Computed values

1. CaZn2Sb2, slab cut parallel to the (10-11) plane, about 14 Å thick: DFT (PBE) lattice parameter a 4.491 Å, cell length b 16.85 Å, average nearest-neighbour interatomic distance 2.770 Å, height difference Δz between the highest and lowest atoms 11.12 Å